Calculated properties

When the reaction [C2H3O2]* + Ru(C6H6)(chd) → [C2H3O2]Ru(C6H6)* + chd (Ru(C6H6)(chd) = (benzene)(1,3-cyclohexadiene)ruthenium) at a full inhibitor layer of acetic acid (bound by AcOH → C2H3O2* + ½ H2; 7.6 per nm²) on clean ruthenium (0001) surface (cell footprint 1.57 nm²) is calculated with optB88-vdW//r2SCAN+rVV10 (remark: not checked against measurements; from a constrained structure, not a true saddle; the true top may be higher), the transition-state energy (relative to the separated reactants) is 2.42 eV and the activation barrier (from the adsorbed state) is 2.95 eV.

We ran optB88-vdW//r2SCAN+rVV10 on the reaction O-H* + Ru(tmm)(CO)3 → O-Ru(CO)3(tmm·H)* (Ru(tmm)(CO)3 = tricarbonyl(trimethylenemethane)ruthenium) at a full inhibitor layer of (dimethylamino)trimethylsilane (bound by SiMe3(NMe2) + H* → SiC3H9* + C2H7N; 2.5 per nm²) on a-HfO2 with a surface OH coverage of 6.7 per nm² (cell footprint 1.19 nm²) (remark: not checked against measurements; from a constrained structure, not a true saddle; one patch of a glass that a learned potential made) and found that its transition-state energy (relative to the separated reactants) is 1.32 eV, its activation barrier (from the adsorbed state) is 2.21 eV and its shift of the transition-state energy by the inhibitor (inhibited less uninhibited surface, each at its best site) is 1.06 eV.

When the reaction O-[C3H9Si]* + RuCp2 → O-Ru(C5H5)* + [C3H9Si]C5H5 (RuCp2 = bis(cyclopentadienyl)ruthenium) at a full inhibitor layer of (dimethylamino)trimethylsilane (bound by SiMe3(NMe2) + H* → SiC3H9* + C2H7N; 0.7 per nm²) on methylated a-SiO2 slab modeling SiOCH, bearing 2.8 Si-CH3 groups and 1.4 OH groups per nm² (cell footprint 1.45 nm²) is calculated with optB88-vdW//r2SCAN+rVV10 (remark: not checked against measurements; a higher saddle may lie on the way; from a constrained structure, not a true saddle; one patch of a glass that a learned potential made; the slab may have a lower form), the transition-state energy (relative to the separated reactants) is 2.69 eV and the activation barrier (from the adsorbed state) is 3.48 eV.

When the reaction [C2H3O2]* + Hf(MeCp)2Me(OMe) → Me* + [C2H3O2]Hf(MeCp)2(OMe)* (Hf(MeCp)2Me(OMe) = methoxo(methyl)bis(methylcyclopentadienyl)hafnium) at a full inhibitor layer of acetic acid (bound by AcOH → C2H3O2* + ½ H2; 7.4 per nm²), less one molecule per cell, on clean tungsten (110) surface (cell footprint 1.48 nm²) is calculated with rev-vdW-DF2//r2SCAN+rVV10 (remark: not checked against measurements; from a constrained structure, not a true saddle), the transition-state energy (relative to the separated reactants) is 4.53 eV and the activation barrier (from the adsorbed state) is 4.98 eV.